{"compound": "Sr₃Mg₃CdLa", "space_group": "No. 107", "method": "PET-MAD-S 1.6 (machine-learned potential)", "E_form [eV per atom]": -0.1}
{"compound": "(101)-oriented NbW₄Mo₅ surface", "space_group": "No. 123", "system": "9.3-Å-thick slab", "method": "hybrid DFT (HSE06)", "remark": "doubtful: it includes the strain energy of another functional's geometry", "surface formation energy [J/m^2]": 3.9}